DFT results

compound  space group  case  theory  result
Fe3CoGa  R-3m  double counting: fixed, bands: r2scan, kelvin: 600  r2SCAN+DMFT at 600 K with a fixed double counting, paramagnetic  DMFT bandgap Eg in the PM phase 0.0 eV; DMFT persistent local moment 2.53 μB; maximum instantaneous local moment along a single axis (DMFT) 2.75 μB
Ti2GeN  #194  -  r2SCAN+DMFT at 600 K with a fixed double counting, paramagnetic  DMFT bandgap Eg in the PM phase 0.0 eV; ratio of the DMFT effective mass to the band mass 1.16; linear specific-heat coefficient γ (DMFT, per f.u.) 5.3 mJ/(mol K²); maximum instantaneous local moment along a single axis (DMFT) 1.54 μB; largest long-time local moment (z component, paramagnetic DMFT) 0.05 μB
V2FeS4  #12  -  PBEsol+DMFT at 600 K with a fixed double counting, paramagnetic  DMFT bandgap Eg in the PM phase 0.0 eV; maximum instantaneous local moment along a single axis (DMFT) 3.04 μB; largest long-time local moment (z component, paramagnetic DMFT) 2.90 μB
GaV5C2  #71  -  r2SCAN+DMFT at 600 K with a fixed double counting, paramagnetic  DMFT bandgap Eg in the PM phase 0.0 eV; ratio of the DMFT effective mass to the band mass 1.21; linear specific-heat coefficient γ (DMFT, per f.u.) 8.0 mJ/(mol K²); maximum instantaneous local moment along a single axis (DMFT) 1.77 μB; largest long-time local moment (z component, paramagnetic DMFT) 0.09 μB
V3Zr3C  #227  -  PBEsol+DMFT at 600 K with a fixed double counting, paramagnetic  DMFT bandgap Eg in the PM phase 0.0 eV; ratio of the DMFT effective mass to the band mass 1.22; linear specific-heat coefficient γ (DMFT, per f.u.) 22.0 mJ/(mol K²); DMFT local moment μ_loc (instantaneous) 1.976 μB; DMFT persistent local moment 0.54 μB
Ir6MnRe  #123  -  r2SCAN+DMFT at 600 K with a fixed double counting, paramagnetic  DMFT bandgap Eg in the PM phase 0.0 eV; maximum instantaneous local moment along a single axis (DMFT) 3.38 μB; largest long-time local moment (z component, paramagnetic DMFT) 3.09 μB
Fe3MnZr2  #166  -  PBEsol+DMFT at 600 K with a fixed double counting, paramagnetic  DMFT bandgap Eg in the PM phase 0.0 eV; ratio of the DMFT effective mass to the band mass 2.48; linear specific-heat coefficient γ (DMFT, per f.u.) 59.9 mJ/(mol K²); maximum instantaneous local moment along a single axis (DMFT) 2.65 μB; largest long-time local moment (z component, paramagnetic DMFT) 1.77 μB
TaRu3  Pm-3m  -  PBEsol+DMFT at 600 K with a fixed double counting, paramagnetic  DMFT bandgap Eg in the PM phase 0.0 eV; ratio of the DMFT effective mass to the band mass 1.17; linear specific-heat coefficient γ (DMFT, per f.u.) 11.4 mJ/(mol K²); DMFT local moment μ_loc (instantaneous) 1.544 μB; DMFT persistent local moment 0.16 μB